DFT results

At the r2SCAN+D4 level, stibioclaudetite (SbAsO₃) in P2₁/c shows a calculated band gap of 3.86 eV.